Computed values

Formula  Symmetry  Functional  Density of states at the Fermi energy [per eV per atom]
CaFe₂Ga  Pmma, No. 51  r2SCAN meta-GGA  0.60
SrMgZn₂In₂  P3̄m1, No. 164  r2SCAN meta-GGA  0.32
Ba₄IrAu  I4/mcm, No. 140  r2SCAN meta-GGA  0.50
Mn₄Ga₂CN  P3̄m1, No. 164  r2SCAN meta-GGA  0.25
Zr₂TiCu  P4/mmm, No. 123  r2SCAN meta-GGA  0.66
Hf₆TaIn₅  Cmmm, No. 65  r2SCAN meta-GGA  0.58
Ca₂Ni₄Ge₃As  P4mm, No. 99  r2SCAN meta-GGA  0.59
Ag3Ga8  Pm-3m  r2SCAN meta-GGA  0.32
Mo₂Co₃Ir₃  Pm, No. 6  r2SCAN meta-GGA  0.54
Zr3C  Immm  r2SCAN meta-GGA  0.79
Ni₂Ir  I4/mmm, No. 139  r2SCAN meta-GGA  1.01
La₂PtZn₃Ga₄  P4̄m2, No. 115  r2SCAN meta-GGA  0.38
Y₃Ir₂In₃  P6̄2m, No. 189  r2SCAN meta-GGA  0.54
Cs₂RaZn₃F₁₂  R3̄m, No. 166  r2SCAN meta-GGA  0.22
Nb₃Cr₃N  Fd3̄m, No. 227  r2SCAN meta-GGA  0.69
ZnGa₄Al₄  I4/mmm, No. 139  r2SCAN meta-GGA  0.37
GdRuCu  Imma, No. 74  r2SCAN meta-GGA  0.65
LaIrPdGe2  P4/nmm  r2SCAN meta-GGA  0.38
MgV₂Ga₄  I4/mmm, No. 139  r2SCAN meta-GGA  0.18
Mg2Ga5Al  Pbam  r2SCAN meta-GGA  0.33
V₃Ru₂Rh  P4/mmm, No. 123  r2SCAN meta-GGA  1.08
MgNi₂Zn  P4/mmm, No. 123  r2SCAN meta-GGA  0.27
β-PdH  -  r2SCAN meta-GGA  0.22
YSn3  I4/mmm  r2SCAN meta-GGA  0.57
TiPd2Cu  P4/mmm  r2SCAN meta-GGA  0.44
ZrCo₆Si₄  P6̄m2, No. 187  r2SCAN meta-GGA  0.44
Nb3Pd2Cu  P4/mmm  r2SCAN meta-GGA  0.66
LaPd₂Si  Cmcm, No. 63  r2SCAN meta-GGA  0.54
Ba₂Pd₃CuSn₄  P4̄m2, No. 115  r2SCAN meta-GGA  0.50
CuAu₂ZnGa  P2₁/m, No. 11  r2SCAN meta-GGA  0.23
Ba₃Pt₂As₄  C2/m, No. 12  r²SCAN+rVV10  0.37
Ca3Pt2Si4  C2/m  r2SCAN meta-GGA  0.26